We ran HSE06 ΔSCF on r2SCAN geometries on an In atom (with a share of the trapped electrons; neighbours O at 2.13, 2.15 and 2.24 Å; nearest metal Zn at 3.20 Å; 1.56 Å from the defect) at an O vacancy (charge 0; the missing O was bonded to 3 In; nearest metals In at 1.6 Å, In at 2.0 Å, In at 2.4 Å, Zn at 3.1 Å and In at 3.5 Å) in amorphous InZnO_x (In/Zn = 2/1) (remark: not checked against measurements; a learned potential made the glass) and found that its core-level In 3d binding-energy shift (relative to its element's mean in the defect-free film) is -0.27 eV.

When the fourth intermediate in the aqueous cleavage of the Si-O bond of SiF3-OSiH3 (a cluster model of SiO2) by H3PO4 (1 further explicit water, etchant at 1 mol/L, associative path; at this point: adduct) is calculated with ωB97M-V/SMD//B3LYP-D4, the Si-O Wiberg bond order (bond to the leaving group) is 0.35, the intrinsic atomic orbital charge on the central Si is 1.97 e and the intrinsic atomic orbital charge on the leaving O is -0.81 e.

When an O atom (bonded to 1 In and 2 Ga; 2.98 Å from the defect) at interstitial H (charge -1; as H on metal; nearest metals Ga at 1.6 Å, Ga at 1.8 Å, Zn at 2.8 Å, Ga at 3.1 Å and In at 3.2 Å) in In-Ga-Zn oxide (amorphous, 1:4:1 metal atomic ratio) is calculated with r2SCAN meta-GGA (remark: such values missed their lab check; a learned potential made the glass; usually not the lowest form at this charge), the quadrupole coupling C_Q of ¹⁷O is 5.17 MHz and the field-gradient asymmetry η is 0.69.

We ran transition-state theory on HSE06-D3(BJ)//r2SCAN+rVV10 with a ωB97M-V cluster correction on the etch step (*Ge)(*GeH)2GeH + NF2(g) → (*Ge)(*GeH)2Ge• + NHF2(g) (NF2• taking H) on (110)-oriented germanium in which every top surface atom carries one H atom (periodic slab with a lateral area of 1.36 nm²) (remark: r2SCAN+rVV10 missed its lab check on barriers; semilocal DFT tends to lower or remove radicals' barriers) and found that its log10 of the rate of crossing the barrier in s⁻¹ (from the gas at 1 Torr, per free site, 25 °C) is -4.2, its log10 of the rate of crossing the barrier in s⁻¹ (from the gas at 1 Torr, per free site, 250 °C) is -1.3, its log10 of the rate of crossing the barrier in s⁻¹ (from the gas at 1 Torr, per free site, 600 °C) is 0.5 and its log10 of the rate constant of crossing the barrier in s⁻¹ (from the adsorbed state, 25 °C) is 4.4.

When the reaction Cl* + H* → HCl(g) (recombinative desorption) at facing atoms of two dimer rows (Ge-Cl and Sn-H) on otherwise H-saturated Ge(001)(2×1) (2.56 nm² slab cell) is calculated with transition-state theory on HSE06-D3(BJ)//r2SCAN+rVV10 (remark: r2SCAN+rVV10 missed its lab check on barriers; the products lie above the transition state), the log10 of the rate constant of crossing the barrier in s⁻¹ (300 °C) is -3.9, the log10 of the rate constant of crossing the barrier in s⁻¹ (400 °C) is -1.3 and the log10 of the rate constant of crossing the barrier in s⁻¹ (500 °C) is 0.6.

We ran PBEsol ΔSCF on r2SCAN+rVV10 geometries on a C atom (in a molecule with no bond to the surface; bonded to H, 2 C and Ru; one of 8 alike) of intact adsorbed Ru(EtCp)2 on β-Si<sub>3</sub>N<sub>4</sub>(0001) surface with 6.0 NH<sub>2</sub> and 6.0 NH groups per nm² (at a coverage of 0.67/nm²) (remark: not checked against measurements) and found that its core-level C 1s binding-energy shift (relative to C bonded to H, 2 C and Ru in gaseous Ru(EtCp)2, a mean over 8 such atoms) is -0.83 eV.

We ran rev-vdW-DF2 on the loss of one H atom from adsorbed CH<sub>3</sub>OH to the Rh(211) surface, leaving CH<sub>2</sub>OH* and H*, at a CH<sub>2</sub>CHCH<sub>2</sub> precoverage of 2.8 per nm² (simulation cell of 1.07 nm² in the surface plane) (remark: this method missed its lab check on clean surfaces' barriers) and found that its activation barrier from the adsorbed reactant is 0.72 eV, its reverse activation barrier from the separately adsorbed products is 0.76 eV and its energy of the transition state less that on the clean surface, both relative to the gas is 0.46 eV.

We ran DFT (PBEsol) on Al-site Rh impurity at the 60° dislocation (b = 1/2⟨110⟩) in Al (Fm-3m) (Burgers vector b = 1/2⟨110⟩, ξ = ⟨110⟩, glide on (111), linear defect density of 1 per 8.5 Å) and found that its distance from Rh to its nearest atom (at the core) is 2.62 Å, its Löwdin charge of Rh (at the core) is 0.30 e, its distance of its best site from the core's centre is 2.9 Å and its excess Voronoi volume of its best site in the clean core is -2.3 %.

We ran DFT (PBEsol) on the band of the Si-Ge stretch of GeH3 bonded to Si (mixed with the motion of the slab's own bonds; one mode per cell) at the reacting site after the step GeH4(g) → GeH3* + H* (at the two atoms of one dimer (bare Si and bare Sn)) on clean Si(001)-2×1 (2.4 nm² cell) (remark: the product may have lower forms) and found that its mean length of the stretching bonds is 2.376 Å.

When an O atom (bonded to 2 In and 1 Ga; to 2 In, 1 Ga and 1 Zn without the defect; 2.37 Å from the defect) at an O vacancy (charge +2; the missing O was bonded to 2 In and 1 Zn; nearest metals Zn at 2.2 Å, In at 2.3 Å, In at 2.4 Å, Zn at 2.7 Å and In at 3.0 Å) in In-Ga-Zn oxide (amorphous, 3:1:2 metal atomic ratio) is calculated with LAK on r2SCAN geometries (remark: such values missed their lab check; a learned potential made the glass; includes a lasting rearrangement of the glass), the quadrupole coupling C_Q of ¹⁷O is 6.24 MHz.

When Cl on C's site next to vanadium (V, which isn't a vacancy) on Si's site in 4H-SiC (P63mc) (4H polytype, charge +2, spin 1, on the quasi-cubic site of C and the quasi-cubic site of Si, about C3v symmetry) is calculated with HSE06 hybrid DFT, the net spin on all the C atoms is 0.07 electrons, the net spin on all the Cl atoms is 0.03 electrons, the net spin on all the Si atoms is 0.10 electrons and the net spin on all the V atoms is 1.80 electrons.

When the reaction Hf* + F* + C2H6(g) → Hf(C2H5)* + HF(g) at a top Hf atom (originally bonded to 6 F) on HfF4(-111) (1.78 nm² cell) is calculated with HSE06-D3(BJ)//r2SCAN+rVV10 (remark: not checked against measurements), the reaction energy of the ligand's uptake is 2.23 eV.

We ran HSE06 on r2SCAN geometries on an H atom (neighbours Ga at 1.60 Å (which has 3 O), Ga at 2.02 Å (3 O); nearest O at 2.60 and 2.70 Å) at an O vacancy holding one H (charge 0; as H on metal; the missing O was bonded to 2 Ga and 2 Zn; nearest metals Ga at 1.7 Å, Ga at 1.9 Å, Zn at 2.2 Å, Zn at 2.4 Å and Zn at 3.5 Å) in amorphous GaZnO_x (Ga/Zn = 1/1) (remark: not checked against measurements; a learned potential made the glass; this form is never the stable one in HSE06) and found that its isotropic ¹H hyperfine coupling is 66.5 MHz, its principal ¹H hyperfine value (smallest in size) is 59.5 MHz, its principal ¹H hyperfine value (middle in size) is 61.6 MHz and its principal ¹H hyperfine value (largest in size) is 78.4 MHz.

When the Ga-Na pair (Ga<sub>Si</sub>–Na<sub>i</sub>) in alpha-quartz SiO<sub>2</sub> (minimum-energy configuration at every charge state) is calculated with HSE06 hybrid DFT (remark: not checked against measurements), the relaxation volume (charge 0) is 26.6 Å³, the slope of the formation energy with tensile biaxial strain in the (001) plane (charge 0) is -126 meV/%, the slope of the formation energy with tensile strain under uniaxial stress along [100] (charge 0, minimum over orientations) is -88 meV/% and the slope of the formation energy with tensile strain under uniaxial stress along [100] (charge 0, maximum over orientations) is -41 meV/%.

When R3m InGaZnO<sub>4</sub> with 6.25% of the O atoms replaced by Br (3.1×10²¹ cm⁻³) (Ga and Zn in separate layers, periodic neutral dopants, site beside 1 Ga and 3 Zn, undoped r2SCAN lattice, site symmetry 3m, no SOC) is calculated with LAK on r2SCAN geometries (remark: the same calculation in HSE06 missed its lab check; the structure may be peculiar to so small a cell; the mass is rough, as the band is strongly mixed), the optical effective mass of the electrons is 0.691 m_e and the unscreened plasma energy is 2.47 eV.

We ran r2SCAN molecular dynamics on a recoiling Ga atom in GaSb (F-43m) (bonded to 4 Sb, 144-atom cell at 0 K, kicked along [0.27 -0.77 1], 48° from pointing at a bonded neighbour, on a line that passes 1.1 Å from the Ga atom 4.2 Å ahead) (remark: not checked against measurements; from the kinematics of one head-on collision with a free atom) and found that its minimum Xe ion energy to give the threshold recoil (for any lasting damage) is 7.99 eV and its minimum electron energy to give the threshold recoil (for any lasting damage) is 193 keV.